Simulation summary

crystal & system & functional & remark & zero-point energy correction to the forward activation energy, with hydrogen [eV] & ΔZPE of the forward barrier for D [eV] & zero-point energy correction to the reverse barrier for hydrogen [eV] & ΔE_ZPE,rev (D) [eV] & zero-point energy correction to the reaction energy, with hydrogen [eV] & reaction-energy shift from zero-point motion for ²H [eV] \\
\hline
Si dangling bond (backed by two Si and one O) near the interface of SiO2 on Si(001) (model 3) & 0.7 Å into the Si from interface 2, total charge 0, reaction: Si• + H2O → Si-OH + H & DFT-r2SCAN & one path at one site in one model; the released atom ends up bonded, not free; an end point may not be fully relaxed; only H's modes are counted, with one too many at the saddle; not checked against measurements & -0.012 & -0.008 & 0.115 & 0.082 & -0.127 & -0.090 \\
host Zn-O bond close to the interface of an amorphous HfO2 film on amorphous InGaZnO4 & 0.4 Å into the amorphous HfO2 from interface 1, total charge 0, reaction: among the atoms of Zn-O + HF, a step that breaks Ga-O, Ga-O, Zn-O, Zn-O, O-H, Hf-O and Hf-O and forms Zn-O, O-H and Hf-O & DFT-r2SCAN & one path at one site in one model; a more direct path may be much lower; more than one step, with one saddle converged; only H's modes are counted, with one too many at the saddle; not checked against measurements & -0.077 & -0.054 & -0.075 & -0.053 & -0.001 & -0.001 \\
an As dangling bond (backed by one As, one Ga and one In) near the interface of Al2O3 on As-terminated In0.5Ga0.5As(001) & 1.3 Å into the In0.5Ga0.5As from interface 1, the upper As-terminated (001) face of In0.5Ga0.5As against Al2O3, total charge +1, reaction: As-H + H in a bond of the channel → bare As + H2 & DFT-r2SCAN & one path at one site in one model; the bonds that change differ from those named; the reactants have a lower arrangement; a lower spin state wasn't relaxed; only H's modes are counted; not checked against measurements & -0.117 & -0.082 & -0.080 & -0.057 & -0.036 & -0.026 \\
silicon dangling bond with three silicon back bonds near the interface of HfO2 on SiO2/Si(001) & 0.6 Å into the Si from interface 4, the lower (001) face of Si against SiO2, total charge 0, reaction: Si• + H2 → Si-H + H & DFT-r2SCAN & one path at one site in one model; the released atom ends up bonded, not free; an end point may not be fully relaxed; more than one step, with one saddle converged; the path dips below its end; only H's modes are counted; the same calculation in HSE06 missed its lab check & -0.153 & -0.108 & -0.152 & -0.107 & -0.001 & -0.001 \\
Si4O5N2 on Si(001) & Si dangling bond (backed by three Si, a centre of the Pb family) near the interface, 0.9 Å into the Si from interface 1, total charge 0, reaction: Si-H + H′2 → Si-H′ + HH′ & DFT-r2SCAN & one path at one site in one model; only H's modes are counted; the same calculation in HSE06 missed its lab check & -0.119 & -0.084 & -0.109 & -0.077 & -0.010 & -0.007 \\
near-interfacial V_O in an amorphous SiO2/InGaZnO4 bilayer, both layers amorphous & 6.4 Å into the amorphous InGaZnO4 from interface 1, total charge 0, reaction: the O vacancy + H2 → 2 H on its cations & DFT-r2SCAN & one path at one site in one model; may include a change elsewhere in the stack; the reactants have a lower arrangement; only H's modes are counted, with one too many at the saddle; not checked against measurements & -0.054 & -0.038 & -0.023 & -0.016 & -0.031 & -0.022 \\
regular Si-N bond near the interface of nitrided SiO2 on 4H-SiC(11-20) & 0.8 Å into the 4H-SiC from interface 1, total charge 0, reaction: Si-N + H2 → Si-H + H-N & DFT-r2SCAN & one path at one site in one model; only H's modes are counted; not checked against measurements & 0.062 & 0.044 & -0.137 & -0.097 & 0.198 & 0.140 \\
SiO2 layer on Si0.75Ge0.25(110) strained to match silicon in-plane & Si dangling bond (backed by three Si, a centre of the Pb family) near the interface, 0.9 Å into the Si0.75Ge0.25 from interface 1, total charge 0, reaction: Si• + HCl → Si-Cl + H & DFT-r2SCAN & one path at one site in one model; the released atom ends up bonded, not free; only H's modes are counted; not checked against measurements & -0.147 & -0.104 & -0.161 & -0.114 & 0.015 & 0.010 \\
near-interfacial V_O in an amorphous Al2O3/InGa3Zn2O8 bilayer, both layers amorphous & 0.3 Å into the amorphous InGa3Zn2O8 from interface 1, total charge 0, reaction: the O vacancy + H2 → 2 H on its cations & DFT-r2SCAN & one path at one site in one model; the products have a lower arrangement; only H's modes are counted; not checked against measurements & -0.073 & -0.052 & -0.098 & -0.069 & 0.025 & 0.018 \\